Calculated properties

elementary step BH2Cl* + * → BH2* + Cl* on W(110) by rev-vdW-DF2 => B-Cl distance in the transition state (breaking bond) 2.29 Å, magnitude of the transition state's imaginary frequency (rigid slab) 239 cm-1, net Bader charge on the adsorbate in the transition state -0.98 e, zero-point correction to the forward barrier -0.05 eV